Computed values

1. C12H9F6N4P (P21): r2SCAN+rVV10 per-atom electron population of the occupied C(2p) states 2.7, normalized first moment of the occupied C 2p projected density of states about the VBM -4.46 eV, per-atom electron population of the occupied H(1s) states 0.7, normalized first moment of the occupied H 1s projected density of states about the VBM -5.62 eV, per-atom electron population of the occupied P(3p) states 0.8, normalized first moment of the occupied P 3p projected density of states about the VBM -7.24 eV
2. V<sub>3</sub>RuRh<sub>2</sub> (Cmmm, no. 65): r2SCAN per-atom electron population of the occupied V(3d) states 3.8, vanadium 3d band centre (filled states only, Fermi level at zero) -2.13 eV, per-atom electron population of the occupied Ru(4d) states 7.3, ruthenium 4d band centre (filled states only, Fermi level at zero) -2.95 eV, per-atom electron population of the occupied Rh(4d) states 8.3, rhodium 4d band centre (filled states only, Fermi level at zero) -3.26 eV
3. GaAl<sub>14</sub>Si (Amm2, no. 38): r2SCAN per-atom electron population of the occupied Ga(4s) states 1.1, gallium 4s band centre (filled states only, Fermi level at zero) -5.81 eV, per-atom electron population of the occupied Ga(4p) states 2.1, gallium 4p band centre (filled states only, Fermi level at zero) -4.63 eV, per-atom electron population of the occupied Al(3p) states 2.0, aluminum 3p band centre (filled states only, Fermi level at zero) -4.67 eV
4. Sr3PtAl3Ge2 (P-62m): r2SCAN per-atom electron population of the occupied Ge(4p) states 3.6, germanium 4p band centre (filled states only, Fermi level at zero) -1.54 eV
5. Sr<sub>2</sub>Au<sub>2</sub>Ga (C2/m, no. 12): r2SCAN per-atom electron population of the occupied Au(5d) states 9.8, gold 5d band centre (filled states only, Fermi level at zero) -4.76 eV, per-atom electron population of the occupied Ga(4s) states 1.6, gallium 4s band centre (filled states only, Fermi level at zero) -6.06 eV, per-atom electron population of the occupied Ga(4p) states 2.7, gallium 4p band centre (filled states only, Fermi level at zero) -2.47 eV
6. Sc<sub>3</sub>PtGe<sub>3</sub> (C2/m, no. 12): r2SCAN per-atom electron population of the occupied Ge(4p) states 3.1, germanium 4p band centre (filled states only, Fermi level at zero) -3.30 eV
7. C5H8O7P2S2 (C2/c): r2SCAN+rVV10 per-atom electron population of the occupied O(2p) states 4.9, normalized first moment of the occupied O 2p projected density of states about the VBM -4.79 eV, per-atom electron population of the occupied S(3p) states 3.8, normalized first moment of the occupied S 3p projected density of states about the VBM -3.68 eV
8. InSn2 (I4/mmm): r2SCAN per-atom electron population of the occupied In(5s) states 1.4, indium 5s band centre (filled states only, Fermi level at zero) -4.40 eV, per-atom electron population of the occupied In(5p) states 1.7, indium 5p band centre (filled states only, Fermi level at zero) -4.07 eV, per-atom electron population of the occupied Sn(5s) states 1.7, tin 5s band centre (filled states only, Fermi level at zero) -6.47 eV
9. Ca<sub>2</sub>IrPtZn (Imm2, no. 44): r2SCAN per-atom electron population of the occupied Ir(5d) states 8.7, iridium 5d band centre (filled states only, Fermi level at zero) -2.07 eV, per-atom electron population of the occupied Pt(5d) states 9.4, platinum 5d band centre (filled states only, Fermi level at zero) -3.19 eV, per-atom electron population of the occupied Zn(3d) states 10, zinc 3d band centre (filled states only, Fermi level at zero) -7.16 eV
10. Sr7Zr(BO3)6 (R-3): r2SCAN per-atom electron population of the occupied Zr(4d) states 1.8, normalized first moment of the occupied Zr 4d projected density of states about the VBM -4.01 eV, per-atom electron population of the occupied B(2p) states 1.1, normalized first moment of the occupied B 2p projected density of states about the VBM -3.97 eV, per-atom electron population of the occupied O(2p) states 5.1, normalized first moment of the occupied O 2p projected density of states about the VBM -2.34 eV
11. Ni6OF11 (Cm): r2SCAN+U per-atom electron population of the occupied Ni(3d) states 8.1, normalized first moment of the occupied Ni 3d projected density of states about the VBM -2.18 eV, per-atom electron population of the occupied O(2p) states 4.8, normalized first moment of the occupied O 2p projected density of states about the VBM -2.88 eV, per-atom electron population of the occupied F(2p) states 5.7, normalized first moment of the occupied F 2p projected density of states about the VBM -3.69 eV
12. C12H12N2S2 (P21/c): r2SCAN+rVV10 per-atom electron population of the occupied S(3p) states 3.8, normalized first moment of the occupied S 3p projected density of states about the VBM -2.71 eV